Computed values

Task: estimate the RPBE result for InPdLu (P$\bar{6}$2m) (remark: not checked against measurements).
Answer: square of the intraband plasma energy along the a axis 10.2 eV² and cc component of the squared intraband plasma frequency, (ħω_p,cc)² 25.6 eV²

Task: estimate the PBEsol result for L11 CuPt (remark: not checked against measurements).
Answer: square of the intraband plasma energy along the a axis 61.6 eV² and cc component of the squared intraband plasma frequency, (ħω_p,cc)² 25.3 eV²

Task: estimate the RPBE result for SrCu2Ga (R-3m) (remark: not checked against measurements).
Answer: square of the intraband plasma energy along the a axis 44.9 eV² and cc component of the squared intraband plasma frequency, (ħω_p,cc)² 8.28 eV²

Task: estimate the RPBE result for δ-TiN (remark: not checked against measurements).
Answer: squared Drude plasma energy 56.9 eV²

Q: What does r2SCAN with spin–orbit coupling give for L12 InMg$_{3}$ (remark: not checked against measurements)?
A: The squared Drude plasma energy is 59.3 eV².

Task: estimate the PBEsol result for Heusler AlScCu$_{2}$ (remark: not checked against measurements).
Answer: squared Drude plasma energy 25.9 eV²

Task: estimate the RPBE result for hcp Pb (P63/mmc) (remark: not checked against measurements; the lattice has imaginary phonons at 295 K in one or more functionals).
Answer: square of the intraband plasma energy along the a axis 63.2 eV² and cc component of the squared intraband plasma frequency, (ħω_p,cc)² 69.4 eV²

Q: What does r2SCAN give for Ga$_{2}$PtLi (Fm$\bar{3}$m) (remark: not checked against measurements)?
A: The squared Drude plasma energy is 53.5 eV².

Q: What does r2SCAN with spin–orbit coupling give for hexagonal TaSi$_{2}$ (remark: not checked against measurements)?
A: The square of the intraband plasma energy along the a axis is 10.9 eV² and the cc component of the squared intraband plasma frequency, (ħω_p,cc)² is 17.3 eV².

Q: What does r2SCAN give for CoMo$_{2}$B$_{2}$ (Immm) (remark: not checked against measurements)?
A: The square of the intraband plasma energy along the a axis is 17.2 eV², the ħ²ω_p² (Drude, E ∥ b) is 23.2 eV² and the cc component of the squared intraband plasma frequency, (ħω_p,cc)² is 13.6 eV².

Task: estimate the r2SCAN with spin–orbit coupling result for Al$_{2}$RhLi (Fm$\bar{3}$m) (remark: not checked against measurements).
Answer: squared Drude plasma energy 53.2 eV²

Task: estimate the PBEsol result for Li2AuIn (F-43m) (remark: not checked against measurements).
Answer: squared Drude plasma energy 55.9 eV²